monoclinic NOCl in P21/c, No. 14 / rVV10 / mean atomic volume: 19 Å³/atom